Computed values

When GeS(112̄0) surface [No. 160] (film thickness 22.6 Å) is calculated with PBEsol, the avg. NN distance r_NN is 2.472 Å, the vertical distance between the film's topmost and bottommost nuclei is 20.66 Å and the minimum distance between any two atoms is 2.370 Å.

When TiNiGe(100) surface [No. 62] (film thickness 12.4 Å) is calculated with PBEsol, the avg. NN distance r_NN is 2.373 Å, the vertical distance between the film's topmost and bottommost nuclei is 11.47 Å and the minimum distance between any two atoms is 2.254 Å.

We ran PBE on HfTiSi₂(010) surface [No. 11] (film thickness 7.4 Å) and found that its avg. NN distance r_NN is 2.506 Å, its vertical distance between the film's topmost and bottommost nuclei is 5.778 Å and its minimum distance between any two atoms is 2.384 Å.

When dhcp Al(0001) surface (film thickness 16.5 Å) is calculated with PBEsol, the avg. NN distance r_NN is 2.824 Å, the vertical distance between the film's topmost and bottommost nuclei is 14.22 Å and the minimum distance between any two atoms is 2.824 Å.

When pyrite-type ZnSe₂(110) surface (film thickness 6.6 Å) is calculated with PBEsol, the avg. NN distance r_NN is 2.434 Å, the vertical distance between the film's topmost and bottommost nuclei is 6.382 Å and the minimum distance between any two atoms is 2.402 Å.

When a 2D form of W₃S₅Se [No. 8] (N = 2 layers) is calculated with PBE+D3(BJ), the avg. NN distance r_NN is 2.421 Å, the out-of-plane distance between the outermost atoms is 9.462 Å and the average interlayer spacing is 6.138 Å.

When a 2D form of ZrSnN₂Cl₂ [No. 12] (N = 2 layers) is calculated with PBE+D3(BJ), the avg. NN distance r_NN is 2.312 Å, the out-of-plane distance between the outermost atoms is 15.92 Å and the average interlayer spacing is 9.448 Å.

When beta-NaFeO2-type ZnGeN₂(100) surface (film thickness 10.8 Å) is calculated with LDA, the avg. NN distance r_NN is 1.841 Å, the vertical distance between the film's topmost and bottommost nuclei is 9.218 Å and the minimum distance between any two atoms is 1.757 Å.

When zinc-blende InAs(110) surface (film thickness 4.3 Å) is calculated with PBEsol, the avg. NN distance r_NN is 2.587 Å, the vertical distance between the film's topmost and bottommost nuclei is 2.718 Å and the minimum distance between any two atoms is 2.587 Å.

We ran PBEsol on Pb₃Se₂Te(010) surface [No. 11] (film thickness 6.6 Å) and found that its avg. NN distance r_NN is 2.814 Å, its vertical distance between the film's topmost and bottommost nuclei is 4.553 Å and its minimum distance between any two atoms is 2.651 Å.

We ran LDA on LiCd(311) surface [No. 227] (film thickness 7.8 Å) and found that its avg. NN distance r_NN is 2.699 Å, its vertical distance between the film's topmost and bottommost nuclei is 6.690 Å and its minimum distance between any two atoms is 2.448 Å.

When a 2D form of 2H-TaS₂ (N = 4 layers) is calculated with PBE+D3(BJ), the avg. NN distance r_NN is 2.468 Å, the out-of-plane distance between the outermost atoms is 21.19 Å and the average interlayer spacing is 6.016 Å.